DFT results

low-cristobalite SiO2(101) (single-silanol coverage: 4.9 nm⁻²), band of the O-H stretch of hydrogen-bonded OH bonded to Si (one mode per cell) at the reacting site after the step O-SiMe3* + AlMe2(OiPr) → O-AlMe(OiPr)* + SiMe4 (earlier: SiMe3(NMe2) binds at O-H and loses NMe2 as HNMe2), computational cell 1.6 nm² in area / r2SCAN+rVV10 (remark: the product may have lower forms) / avg. bond length (stretching bonds): 1.009 Å / longitudinal Cartesian force constant between the bonded atoms: 30.0 eV/Å² / H···O hydrogen-bond length: 1.59 Å